{"compound": "La3AlGe", "space_group": "No. 12", "method": "DFT (r2SCAN)", "total magnetic moment per atom [μB per atom]": 0.20}
{"compound": "TiCo3H", "space_group": "No. 221", "method": "DFT (r2SCAN)", "avg. Bader charge (Ti) [e]": 1.42, "avg. Bader charge (Co) [e]": -0.39, "avg. Bader charge (H) [e]": -0.26}
{"compound": "Tl2CdCoF6", "space_group": "No. 166", "method": "r2SCAN+U", "computed band gap Eg [eV]": 3.23}
{"compound": "beta-RbMnCl3·2H2O", "method": "r2SCAN+U shifted to the HSE06 gap", "589 nm refractive index along an indicatrix axis inclined at 34° to b": 1.62, "589 nm refractive index along an indicatrix axis inclined at 56° to b": 1.64, "refractive index n for 589 nm light polarised at 35° to the c axis": 1.69}
{"compound": "Zn2Ga6Sn", "space_group": "No. 12", "method": "DFT (r2SCAN)", "C_abs/V of a small sphere in water (400–700 nm) [μm²/μm³]": 5.0, "C_abs/V of a small sphere in water (700–1350 nm) [μm²/μm³]": 1.5}
{"compound": "Cs2Na2PuS4", "space_group": "No. 12", "method": "r2SCAN+rVV10", "spacing between the uppermost valence band and the next one of like spin [eV]": 0.09}
{"compound": "Sc2MgPd4Zn", "space_group": "R-3m", "method": "DFT (r2SCAN)", "B0 [GPa]": 122}
{"compound": "SrRuAl11", "space_group": "C2/m", "method": "DFT (r2SCAN)", "optical reflectivity R at 450 nm [%]": 68, "optical reflectivity R at 550 nm [%]": 68, "optical reflectivity R at 633 nm [%]": 69, "optical reflectivity R at 650 nm [%]": 70}
{"compound": "CaGa2SiO6", "space_group": "No. 15", "method": "DFT (r2SCAN)", "energy separation ΔE to the next valence band [eV]": 0.28}
{"compound": "La8YIn2", "space_group": "Immm", "method": "DFT (r2SCAN)", "La 5d PDOS per atom integrated over occupied states": 2.3, "mean energy of the filled lanthanum 5d states measured from the Fermi level [eV]": -1.04, "La 4f PDOS per atom integrated over occupied states": 0.1, "mean energy of the filled lanthanum 4f states measured from the Fermi level [eV]": -0.69, "Y 4d PDOS per atom integrated over occupied states": 1.8, "mean energy of the filled yttrium 4d states measured from the Fermi level [eV]": -0.77}
{"compound": "post-perovskite CaPtO3", "method": "DFT (r2SCAN)", "energy separation ΔE to the next valence band [eV]": 0.16}
{"compound": "Co2NiSi2", "space_group": "No. 51", "method": "DFT (r2SCAN)", "closest Co–Si contact distance [Å]": 2.27, "NN Ni–Ni separation [Å]": 2.40}